Crystal; Space group; Case; Theory; Remark; Result
bcc iron(111) surface; -; 14.6 Å film; GGA-PBEsol; -; "average nearest-neighbor distance 2.370 Å; film thickness measured between the outermost atomic centers 13.46 Å; separation of the closest pair of atoms 2.316 Å"
TaW2C3; P-6m2; -; GGA-PBEsol; -; lowest Γ-point phonon frequency excluding acoustic modes (imaginary reported as negative) 127.6 cm-1
chalcopyrite magnesium germanium arsenide(110) surface; -; 10.6 Å film; r²SCAN; -; calculated Eg (direct) 1.118 eV
Ba3SrTaNbO9; P3m1; -; HSE06@PBE; -; calculated band gap Eg 5.04 eV
Ta2Nb2C3; R3m; -; PET-OMAD-S (machine-learned potential); without LO-TO splitting; highest-frequency Γ mode without LO–TO splitting 693 cm-1
Ru11Pt; Pmm2, #25; -; GGA-PBE; -; bulk elastic modulus 307 GPa
C54 TiGe2; Fddd; -; rev-vdW-DF2; doubtful: it includes the strain energy of another functional's geometry; E_f -0.46 eV atom⁻¹
PtCuAl4; R-3m, #166; -; PET-OMAD-S (machine-learned potential); -; average volume per atom 16.4 A^3/atom
high-temperature clinoenstatite (magnesium metasilicate); -; (001) facet, 7.4 Å film; r²SCAN; -; "average nearest-neighbor distance 1.688 Å; film thickness measured between the outermost atomic centers 6.130 Å; separation of the closest pair of atoms 1.547 Å"
InGaS2; P-6m2, #187; Cd at the In position (Cd_In), 12.5% Cd; PBE+D3(BJ); doubtful; "total spin moment per cell 0.217 Bohr magnetons; maximum atom-resolved spin moment 0.029 Bohr magnetons"
hcp iridium(10-10) surface; P6_3/mmc, #194; 11.8 Å film; GGA-PBEsol; -; surface energy σ 2.73 J/m2
WMoS2Te2; P3m1, #156; -; PBE+D3(BJ); -; "lattice parameter along the a axis 3.313 Å; cell length c 12.78 Å"